When Rb$_{4}$SiO$_{4}$ in I-4 (treated as non-magnetic) is calculated with r2SCAN meta-GGA, the density is 3.84 g/cm3 and the energy of cohesion is 4.19 eV atom⁻¹.

We ran HSE06 hybrid DFT on Ca7Mn16BeAs16 in Pm and found that its calculated bandgap energy is 0.94 eV.

We ran DFT (PBEsol) on YTiSi in P4/nmm and found that its ΔE$_{f}$ is -0.71 eV atom⁻¹.

We ran HSE06 hybrid DFT on SrAcAlTiO6 in R3m and found that its ΔE$_{f}$ is -3.34 eV atom⁻¹.

When a (102) slab of BiInO$_{4}$ in P2/c is calculated with r2SCAN meta-GGA, the specific surface energy is 1.02 J m-2.

We ran RPBE on a (110) slab of MgNiTe in F-43m and found that its energy of hydrogen adsorption with the revised Perdew–Burke–Ernzerhof (RPBE) functional is -0.49 eV.

We ran DFT (PBEsol) on SrRh$_{3}$O$_{6}$ in P2$_{1}$/m (remark: the magnetic order is undecided) and found that its largest atomic magnetic moment is 0.10 Bohr magnetons, its volume magnetization μ$_{0M}$ is 0.03 T, its absolute value of the spin polarization at E$_{F}$ is 8 % and its FM stabilisation energy against the most favourable competing order is 2 meV per magnetic atom.

Measurements on CS2 (Cmce) find a density of 1.554 g/cm³. We ran r2SCAN+rVV10 on CS$_{2}$ in Cmce and found that its density is 1.67 g/cm3, its energy above the convex hull of competing phases is 303 meV/atom and its energy of cohesion is 4.30 eV atom⁻¹.